First-principles data

R-3m RbNdO2 (10-14) with a Fm-3m Pt (111) overlayer, lattice match 3 by r2SCAN+rVV10 => shortest distance across 2.00 Å, interface dipole 2.54 eV
P63/mmc MoSe2 (0001) with a Fm-3m TbN (100) overlayer by r2SCAN+rVV10 => work of separation 0.613 J/m², shortest distance across 3.16 Å, interface dipole -1.10 eV
P63/mmc BN (0001)/I4/mcm KInTe2 (100) heterojunction by r2SCAN+rVV10 with HSE06 band edges => valence offset (film less substrate) -0.884 eV, conduction offset (film less substrate) 3.02 eV
1L-GeS on a VN (100) electrode by r2SCAN+rVV10 => unrelaxed work of separation 0.883 J/m², spacing 2.61 Å, work function of the contact 3.77 eV, change of vacuum level on adding the sheet -0.0656 eV
P213 RhSi (100)/P3221 SiO2 (01-11) by r2SCAN+rVV10 with HSE06 band edges (remark: this method failed a lab check: a barrier's change between two metals on one substrate) => electron barrier 3.67 eV, hole barrier 4.19 eV
Pbca HfO2 (010) with a Fm-3m LiBr (110) overlayer by r2SCAN+rVV10 => work of separation 1.35 J/m², shortest distance across 1.84 Å, interface dipole 0.322 eV
Na contact to GaAs (110) by r2SCAN with HSE06 band edges (remark: this method failed a lab check: a barrier's change between two contacts on one III–V crystal; this method failed a lab check: a barrier's change between two nitrides or other such compounds on Si or Ge) => electron barrier 0.592 eV, hole barrier 0.633 eV
P63/mmc MoSe2 (0001) with a R-3m MgB9N (10-11) overlayer, lattice match 2 by r2SCAN+rVV10 => work of separation 0.514 J/m², shortest distance across 2.30 Å, interface dipole 0.370 eV
1L-Mo0.75W0.25Te2/1L-WSe2 by r2SCAN+rVV10 => binding energy 17.3 meV/Å², spacing 3.74 Å, interface dipole -0.0440 eV
P-42m AgIn5Se8(001) on Pm-3m SrZrO3(100) by r2SCAN+rVV10 with HSE06 band edges => valence offset (film less substrate) -0.255 eV, conduction offset (film less substrate) -3.92 eV
Si0.4375Ge0.5625/Si0.875Ge0.03125Sn0.09375 interface, (001) orientation, at the in-plane lattice constant of Si by HSE06 with spin–orbit coupling => electron barrier from the first layer into the second -0.219 eV, hole barrier from the first layer into the second 0.164 eV, calculated first layer's gap 0.733 eV, calculated second layer's gap 0.678 eV
Fm-3m Cu (111) with a Pnma NiSi (011) overlayer by r2SCAN+rVV10 => work of separation 3.04 J/m², shortest distance across 2.20 Å, contact potential -0.170 eV
Ni(111) on SrO(001) (rock salt structure) by r2SCAN+rVV10 (remark: this method failed a lab check: a work of adhesion's change between two substrates) => work of separation 0.970 J/m², work of adhesion (at most twice the metal's surface energy) 0.966 J/m², contact angle 128 degrees
P63/mmc Mg(10-11) on I-42d MgSiAs2(100), fit 3 by r2SCAN+rVV10 with HSE06 band edges (remark: this method failed a lab check: a barrier's change between two metals on one substrate) => electron barrier 0.545 eV, hole barrier 1.21 eV
P31c Si3N4 (10-10)/P42/nmc Zn3P2 (100) heterojunction by r2SCAN+rVV10 with HSE06 band edges => valence offset (film less substrate) -1.50 eV, conduction offset (film less substrate) 3.47 eV
P-6m2 WC (10-10) with a Fm-3m Co2FeGa (111) overlayer, lattice match 2 by r2SCAN+rVV10 => work of separation 4.73 J/m², shortest distance across 1.87 Å, contact potential -1.12 eV